Crystal  Space group  System  Functional  Remark  Result
a free-standing (10-10) film of 2 cation layers cut from wurtzite (P63mc) AlN  -  bare  r2SCAN+rVV10  this method missed its lab check; it may have no barrier to the lower form; only metastable  percentage change from bulk in the separation of cation layers 1 and 2 (labelled from the surface inwards, mean of upper and lower faces) -5.5 %
one Nb atom on free-standing monolayer h-BN with a six-atom hole (one ring)  -  where it lands, in a periodic sheet of 66 atoms  r2SCAN+rVV10  -  highest occupied eigenvalue aligned to the electrostatic vacuum potential on the atom's side -4.89 eV; absolute LUMO level on the vacuum scale, atom side -3.51 eV
gaseous W(CO)5(PH3)  -  name: pentacarbonyl(phosphine)tungsten  ωB97M-V without VV10//ωB97X-D3(BJ)  not checked against measurements  mean static electronic polarizability volume α′ 23.4 Å³
the transition state of the gas-phase protolysis Si(CH3)4 + HCOOH → Si(CH3)3(OCHO) + CH4  -  singlet path  ωB97X-D3(BJ)  -  modulus of the imaginary frequency ω‡ 1076 cm-1; d(Si–H) of the additional bond between the reactants 2.06 Å; MBO of the extra Si–H bond between the two reactants 0.12; Σq_Hirshfeld (atoms of reactant 1) 0.17 e
bare monoclinic HfO2(-111)  -  surface Hf atom (bonded to 6 O and H; 0.9 Å below the adsorbate-free surface's top heavy atom) beside reacted B2H6 (rearranged), coverage 0.76 per nm²  HSE06 ΔSCF on r2SCAN+rVV10 geometries  its lab check passed, but had no case like this; other products may be lower; less sure for a transition metal in a compound  Hf 4f7/2 binding energy shift relative to the substrate peak 0.09 eV
gaseous GaCl2(OH2)  -  name: aquadichlorogallium  binary-encounter-Bethe (BEB) theory on Hartree-Fock orbitals with an ωB97M-V threshold  not checked against measurements  maximum total electron-impact ionization cross section 11.3 Å²; E(σ_max) for electron-impact ionization 74 eV
Ni substituting for Al at the asymmetric 52.2° grain boundary (3 -4 0)/(2 -11 10) (Σ75) in CsCl-type NiAl  -  lowest arrangement found, 6.5 antisite atoms per nm²  PBEsol + Landauer transport  the same calculation in r2SCAN missed its lab check on pure metals' clean boundaries; includes any change in the boundary's own structure; a lower structure may exist; may depend on the cell's size; may not be converged  change in specific resistance relative to the clean grain boundary 0.155 fΩ m²
Si vacancy with added 3 H near the interface of HfO2/SiO2 on Si0.75Ge0.25(001) strained to Si  -  depth 3.1 Å in Si₀.₇₅Ge₀.₂₅ from interface 1, upper Si₀.₇₅Ge₀.₂₅(001)/SiO₂ interface  TASK  one site in one model; shallow levels aren't counted  most stable defect charge state with the Fermi energy at the valence-band maximum of Si₀.₇₅Ge₀.₂₅ 0.00 e; charge state with the lowest formation energy for EF at the CBM of Si₀.₇₅Ge₀.₂₅ -1 e
gas-phase dissociative ionization e⁻ + SnCl2(SMe2) → SnCl(SMe2)⁺ + Cl + 2 e⁻  -  -  PBE0-D3(BJ)//ωB97X-D3(BJ)  not checked against measurements  thermochemical threshold Eth(0 K) 10.18 eV
gas-phase negative ion formation via e⁻ + TiCl₂(NH₃) → TiCl(NH₃) + Cl⁻  -  -  PBE0-D3(BJ)//ωB97X-D3(BJ)  not checked against measurements; a ground state's spin is unsure  thermochemical threshold Eth(0 K) 1.59 eV
InGaZnO₄  P2/m  oxygen-hafnium pair (Oᵢ–Hf_In), Ga and Zn in ordered rows, defect charge +1, In site: In–O 2.17–2.23 Å (×6), and O site: O–Ga 1.94 Å (×1), O–In 2.21–2.23 Å (×3)  DFT (r2SCAN)  -  mean Bader charge per atom for 2 In atoms lying 3.1 Å from the defect center 1.95 e; net atomic charge from Bader analysis for one Zn atom 3.2 Å from the center of the defect 1.33 e; net atomic charge from Bader analysis for one O atom 3.3 Å from the center of the defect -1.32 e; mean Bader charge per atom for 2 Zn atoms lying 3.9 Å from the defect center 1.33 e; mean Bader charge per atom for 2 O atoms lying 3.9 Å from the defect center -1.29 e; net atomic charge from Bader analysis for one O atom 5.9 Å from the center of the defect -1.30 e
bare Ru(0001) slab  -  tricarbonyl(1,3-cyclohexadiene)ruthenium adsorbed on a full inhibitor layer of pyridine (bound by pyridine → pyridine*; 2.5 per nm²), cell footprint 1.57 nm²  r2SCAN+rVV10  it binds more strongly between the inhibitors  shortest intermolecular H···H contact (molecule to inhibitor) 2.04 Å; precursor Ru height above the top non-hydrogen atom of the undisturbed layer 3.4 Å; Bader charge of the adsorbate -0.02 e
CaRu₂As₂  I4/mmm  r2SCAN lattice parameters and atomic positions  PBEsol + Boltzmann transport with a constant mean free path  not checked against measurements  orbital contribution to the transverse MR ratio (3-axis avg., B·λ = 100 T·nm) 0.41 %; orbital contribution to the transverse MR ratio (3-axis avg., B·λ = 1000 T·nm) 16 %; three-axis-averaged longitudinal orbital magnetoresistance at Bλ = 100 T·nm 0.15 %; three-axis-averaged longitudinal orbital magnetoresistance at Bλ = 1000 T·nm 5.7 %
pristine TiN(100)  -  reaction Mo(PhEt)2 → Mo(PhEt)* + PhEt* (Mo(PhEt)2 = bis(ethylbenzene)molybdenum) at a full inhibitor layer of acetylacetone (enol) (bound by Hacac → C5H7O2* + ½ H2; 3.4 per nm²), lateral cell area 1.78 nm², under 10 Pa of gas  transition-state theory on r2SCAN+rVV10  not checked against measurements; a surface atom is drawn up, over an unknown barrier; from a constrained structure, not a true saddle; with estimated vibrations  log10(A / s⁻¹) for the reaction from the adsorbed state at 250 °C 12.8; decadic logarithm of the rate coefficient in s⁻¹ for reaction out of the adsorbed state at 250 °C -62.6
gaseous GeBr3  -  name: tribromogermyl radical  PBE0-D3(BJ)//ωB97X-D3(BJ)  not checked against measurements  vertical ionisation energy (VIE) 9.05 eV; adiabatic ionization energy 8.14 eV; E(neutral) − E(anion) with both at the neutral equilibrium geometry 2.93 eV; EA (adiabatic) 3.74 eV; anion vertical electron detachment energy (VEDE) 4.23 eV
tetragonal (P42/nmc) HfO2 with V on 3.12% of the cation sites and N on 1.56% of the anion sites  -  stress-free, one quasi-random Hf31VO63N cell  DFT (PBEsol)  not checked against measurements; the tetragonal cell is distorted, and is tetragonal only on average  ε∞ (mean) 5.23